With DFT-PBE, we obtain for TmSb [Fm-3m] a density of states within about 0.2 eV of the Fermi level of 3.700 states/eV per atom, a mean Fermi velocity of 1.065 10⁵ m/s, a spin polarisation near the Fermi level of -84.86 % and a largest spin moment on one atom of 1.446 μB.